DFT results

clean amorphous InGaZnO₄ surface, surface Zn atom (bonded to 3 O, and to O of the adsorbate; 1.5 Å below the adsorbate-free surface's top heavy atom) beside reacted H2O2 (split into HO2 (on Zn) and H (on O)), coverage = 0.86/nm2 by HSE06 ΔSCF on r2SCAN+rVV10 geometries (remark: its lab check passed, but had no case like this; one small patch, and a learned potential made the glass; other products may be lower) → E_B(Zn 2p3/2) − E_B(substrate Zn 2p3/2) 0.11 eV
amorphous Al2O3 with 7.2 OH per nm², reaction Mo(C6H6)2 → Mo(C6H6)* + C6H6 at a full inhibitor layer of acetylacetone (enol) (bound by Hacac + OH* → C5H7O2* + H2O; 3.6 per nm²), less one molecule per cell,, 1.11 nm² cell, gas at 10 Pa by transition-state theory on optB88-vdW//r2SCAN+rVV10 (remark: not checked against measurements; a lower path may exist; from a constrained structure, not a true saddle; one patch of a glass that a learned potential made; the constraint may raise the top; the slab has a lower form; the true top may be higher; with estimated vibrations) → log10 of the forward rate constant from the adsorbed state (s⁻¹) at 250 °C -7.9
bixbyite indium sesquioxide, S dopant on an O site by DD-RSH-CAM (remark: an unsure finite-size correction; the host's gap may be too wide) → trap level E_t − E_v (+4/+6) 1.85 eV, trap depth E_c − E_t (+4/+6) 1.82 eV
otherwise H-covered 4H-SiC(11-20), reaction B(CH3)3(g) → B(CH3)2* + CH3* (dissociative adsorption; B(CH3)2 goes to the C atom and CH3 to the Si atom) at two bonded surface atoms (bare Si and bare C), 1.07 nm² cell by HSE06-D3(BJ)//r2SCAN+rVV10 (remark: not checked against measurements) → adsorption energy of the reactant before it reacts (negative values mean binding) -0.56 eV, ΔE_rxn from the separated reactants to the product -2.26 eV
surface step HCOOH* + O* → HCOO* + OH* on the (110) face of tungsten by r2SCAN+rVV10//rev-vdW-DF2 (remark: not checked against measurements) → energy of reaction with all species adsorbed separately 0.17 eV
cubic PtAl [P2₁3], free-standing [111] NW (diameter 1.09 nm), modeled as a periodic Al₂₇Pt₂₇ cell of 54 atoms by r²SCAN (remark: this method missed its lab check on elements' work functions; partly reconstructed from the ideal cut) → workfunction ϕ 4.44 eV
methylated amorphous SiO₂ with 2.8 Si-CH₃/nm² and 1.4 OH/nm² (model of SiOCH), reaction OH* + HexSH → C6H13S* + H2O (HexSH = hexanethiol), 1.45 nm² of surface per supercell by rev-vdW-DF2//r2SCAN+rVV10 (remark: not checked against measurements; one patch of a glass that a learned potential made; the slab may have a lower form) → reaction energy with the products still adsorbed, referenced to the separated reactants -0.08 eV, reaction energy from the separated reactants to the separated products 0.25 eV, gaseous product desorption energy 0.33 eV
oxidation by CH3COOOH in aqueous solution of the Ge–Si bond in SiGe under native oxide (modeled as a Ge(OSiH₃)(SiH₃)₂-SiH₃ cluster), with 3 extra explicit solvent waters and 1 molar etchant, an alternative (concerted oxidation) to the lowest-lying pathway found by ωB97M-V/C-PCM//B3LYP-D4 (remark: this method missed its lab check; ωB97M-V's barriers for Ge and SiGe are far above those from measured etch rates) → Δ‡G at 25 °C (greatest increase from the reactants or any preceding local minimum) 112.9 kJ mol⁻¹
monoclinic (P21/c) HfO2 with Y on 3.12% of the cation sites, Gd on 3.12% of the cation sites and compensating vacancies on 1.56% of the O sites, stress-free, one quasi-random Hf30YGdO63 cell by r2SCAN+rVV10 → average AIM (Bader) charge of Y 2.24 e, average AIM (Bader) charge of Hf 2.72 e, average AIM (Bader) charge of Gd 2.17 e, average AIM (Bader) charge of O -1.36 e
germanium, substitutional Sn atom neighboring a substitutional B atom, at the measured lattice, charge -1, C3v symmetry, local vibrational mode: the highest of 2, 2-fold degenerate by HSE06 → harmonic mode frequency ω (64-site supercell, Brillouin zone sampled at one point) 585 1/cm
CCO* dissociation to C2* + O* on O/Rh(111) with an initial coverage of 7.9 O atoms/nm², slab area 1.01 × 10⁻¹⁴ cm² per cell by optB88-vdW//rev-vdW-DF2 (remark: not checked against measurements; the layer rearranges into a higher form than its reference, and a lower one may exist; the search may have missed a lower arrangement of the layer) → energy of reaction with all species adsorbed separately 2.88 eV
I loss from SiI₂OC(CH₃)(CHC(CH₃)(O))* to form SiIOC(CH₃)(CHC(CH₃)(O))* + I* on PtSi(011) (Si-terminated, axis convention b < a < c) by rev-vdW-DF2 (remark: not checked against measurements) → energy of reaction with all species adsorbed separately -0.39 eV
a-InGaZnO (In:Ga:Zn = 2:1:1), O atom (bonded to 2 In and 2 Zn at 1.99 to 2.21 Å), non-defective cell, melt-quench realization 6 by HSE06 on r2SCAN geometries (remark: such values missed their lab check; a learned potential made the glass) → nuclear quadrupole coupling constant C_Q of ¹⁷O 4.77 MHz
H-terminated Si(001)-(2×1), neutral Pb atom on Si's site, simulation box cross-sectional area: 2.36 nm2 by rev-vdW-DF2//r2SCAN+rVV10 (remark: r2SCAN+rVV10 missed its lab check) → segregation energy from the ninth atomic layer to the top atomic layer (negative if favourable) -0.20 eV, segregation energy from the ninth atomic layer to the second atomic layer (negative if favourable) -0.30 eV, segregation energy from the ninth atomic layer to the third atomic layer (between the dimer rows) (negative if favourable) -0.33 eV, segregation energy from the ninth atomic layer to the third atomic layer (under a dimer row) (negative if favourable) 0.04 eV, segregation energy from the ninth atomic layer to the fourth atomic layer (between the dimer rows) (negative if favourable) -0.26 eV, segregation energy from the ninth atomic layer to the fourth atomic layer (under a dimer row) (negative if favourable) 0.18 eV
one Al atom on free-standing monolayer 1H-NbS2 with two S vacancies, one in each face and as close as they can be, at the transition state for passing through by rev-vdW-DF2 → d_⊥ from the sheet mid-plane 1.25 Å, net atomic charge of Al from Bader analysis 0.96 e, local magnetic moment on the Al atom from Hirshfeld partitioning 0.00 Bohr magnetons, M_tot 0 Bohr magnetons, shortest Al–S interatomic distance 2.38 Å, shortest Al–Nb interatomic distance 2.73 Å
tetragonal copper dialuminide [I4/mcm], Ir dopant on an Al site by optB86b-vdW on r2SCAN geometries (remark: not checked against measurements) → solution energy of Ir relative to bulk Ir and bulk Al -0.18 eV
the reaction MoO2Cl2* → MoO2Cl* + Cl* on Si-terminated tetragonal MoSi2(112) precovered with 16.9 Si per nm², 1.24 nm² cell by harmonic transition-state theory on optB88-vdW//rev-vdW-DF2 (remark: the same calculation in rev-vdW-DF2 missed its lab check on clean surfaces' barriers; the layer has a lower arrangement that the search missed; the surface itself rearranges; counts from the reactant's rearranged layer; may be too fast, as any rise to the separated fragments isn't counted) → log₁₀ of the surface reaction probability per collision from the gas phase at 300 °C 0.0
baddeleyite-type hafnium dioxide, N dopant on an O site, oxygen site having 3 hafnium neighbours, mean distance 2.08 Å, excess of spin-up over spin-down worth 0 μB at charge +5 and 1 μB at charge +4 by DD-r2SCAN (remark: it has rearranged away from the named sites; an unsure charge correction; the host itself traps this carrier about as well) → trap level E_t − E_v (+4/+5) 0.78 eV, trap depth E_c − E_t (+4/+5) 5.80 eV
Mo(s) formation from Mo(CH₂CHCH₂)₄(g) and 8 O₃(g) with 12 CO₂(g) and 10 H₂(g) as by-products by ωB97M(2) with measured sublimation enthalpies (remark: the same calculation in ωB97M-V missed its lab check) → heat of reaction at 298 K (ΔH) -65.88 eV
ligand exchange [Ca(H₂O)₉]²⁺ + H₃SiO₄⁻ ⇄ [Ca(H₃SiO₄)(H₂O)₆]⁺ + 3 H₂O in aqueous medium, ligand, in any protonation state: silicate by LC-ωPBE-D3(BJ)/SMD//B3LYP-D4 with no outer waters (remark: the same calculation in ωB97M-V/SMD missed its lab check; the method's mean absolute error on like measurements is 8.8 log units) → log K for binding at 25 °C 11.0
adsorbate-free Ru(0001), C atom (bonded to 3 H and Pt) of intact adsorbed Pt(MeCp)Me3, coverage = 0.99/nm2 by r2SCAN ΔSCF on r2SCAN+rVV10 geometries (remark: not checked against measurements; partly dissociated, with a bond stretched by over 18%; at best metastable, as a reacted form is lower; a charge-transfer final state, so the main line may lie higher) → C 1s core-level shift with respect to C bound to 3 H and Pt in gaseous Pt(MeCp)Me3 after adding the adsorbate-free surface's work function -0.50 eV, final-state (screening) part of the C 1s shift (relative to C bonded to 3 H and Pt in gaseous Pt(MeCp)Me3, after adding the adsorbate-free surface's work function) -2.19 eV
OSG network (SiCOH) of composition Si₂₂C₂₂O₃₃H₆₆ with as many CH3 groups as silicon atoms, reaction Si-O + HBr → Si-Br + H-O of one molecule with one Si-O bond, at one 1.64 Å bond picked for a low transition state, with the attacked Si bonded to O at 1.62, O at 1.64, O at 1.65 and C at 1.84 Å, and the leaving O to 2 Si at an angle of 127° to the bond by transition-state theory on r2SCAN+rVV10 (remark: not checked against measurements; the glass is a bond-switching model; may be several orders of magnitude too high; rough, as the saddle's unstable mode wasn't resolved; no tunnelling or back reaction) → log10 of the reaction rate constant k in s⁻¹ at 25 °C, starting from the molecular precursor state beside the bond -10.7, log10 of the reaction rate per bond in s⁻¹ at 25 °C, in equilibrium with the gas at 1 bar -10.8
gas-phase reaction InH3(PMe3) → InH3 + PMe3 by a collision-limit estimate on ωB97M(2)//PBE0-D3(BJ) (remark: not checked against measurements) → upper-bound log10 k(p→∞) at 200 °C, with k in s⁻¹ 7.4, upper-bound log10 k(p→∞) at 300 °C, with k in s⁻¹ 9.1, upper-bound log10 k(p→∞) at 400 °C, with k in s⁻¹ 10.2
perovskite SrTiO3 with 1 Y for Ti and 1 F for O in 4 formula units, lowest arrangement found, stress-free, space group P1 by r2SCAN+rVV10 (remark: not checked against measurements) → average Sr–ligand bond length 2.707 Å, min. Sr bond length 2.492 Å, Sr-site ECoN 9.5, maximum strontium offset with respect to its site in the ideal structure 0.24 Å, average Ti–ligand bond length 1.929 Å, min. Ti bond length 1.816 Å
bare Cu(111) substrate, ordered monolayer of the thiol C8H18S (R-SH → RS* + ½ H2, R = octyl), coverage 5.21 molecules nm⁻², 2 per surface cell by rev-vdW-DF2 (remark: not checked against measurements; without the metal adatoms that real thiolates bind) → SAM formation energy per molecule vs the unfunctionalized surface and gas-phase precursor (negative if exothermic) -1.68 eV, SAM formation energy per area vs the unfunctionalized surface and gas-phase precursor (favorable when negative) -8.8 eV/nm²
aqueous cleavage of the Si-N bond of Si(NH2)3-NH2 (a cluster model of silicon nitride) by HO2⁻ (keeping its O-O bond), 3 additional explicit water molecules, 1 M etchant, associative mechanism by ωB97M-V/SMD//B3LYP-D4 (remark: this method missed its lab check; the change with temperature is unreliable; ωB97M-V's Si-N barriers are far below those from measured etch rates) → Δ‡G at 80 °C (greatest increase from the reactants or any preceding local minimum) 60.0 kJ mol⁻¹, log10 of the per-bond transition state theory rate in s⁻¹ at 80 °C in 1 M etchant 4.0
Sc:ZrO₂ in the antipolar Pbca phase, 12.5 cation% Sc, with compensating V_O on 3.12% of O sites, fully relaxed, single Zr₂₈Sc₄O₆₂ SQS by r²SCAN (remark: not checked against measurements) → min(a_pc, b_pc, c_pc) 5.056 Å, intermediate pseudocubic lattice constant 5.123 Å, long-axis lattice parameter of the pseudocubic cell 5.230 Å
bare WC(0001), ending in W by RPBE ΔSCF on r2SCAN+rVV10 geometries (remark: its lab check passed, but had no case like this; its calibration, in a metal, may not carry over) → tungsten 4f7/2 photoemission binding energy E_b of the bulk interior line, on a Fermi-referenced scale anchored to one measured line 31.37 eV
uncoated AlN(101̄0) substrate, ordered monolayer of the thiol C18H38S (R-SH → RS* + H*, R = octadecyl, H* on a surface anion), coverage 3.24 molecules nm⁻², 1 per surface cell by rev-vdW-DF2 (remark: this kind of calculation missed its lab check; such tilts were far too large) → cant angle of the chains from the surface normal 52 °
elementary step Mo(HCl)(NH)Cl₃* → Mo(NH)Cl₃* + HCl* on the Mo/N termination of β-Mo₂N(001) by rev-vdW-DF2 (remark: this method puts whole depositions too far uphill; the program warned about an electronic state) → energy of reaction with all species adsorbed separately -0.04 eV
the aqueous equilibrium [Cu(H2O)4]⁺ + C2H7NO ⇌ [Cu(C2H7NO)(H2O)2]⁺ + 2 H2O, ligand, in any protonation state: ethanolamine by PBE0-D3(BJ)/SMD//B3LYP-D4 with no outer waters (remark: the same calculation in ωB97M-V/SMD missed its lab check; the method's mean absolute error on like measurements is 8.8 log units) → log K for binding at 25 °C 7.7
elementary step PH₃* → PH₂* + H* at the Al/Ir-terminated (110) surface of IrAl by r2SCAN+rVV10//rev-vdW-DF2 (remark: not checked against measurements) → energy of reaction with all species adsorbed separately -0.93 eV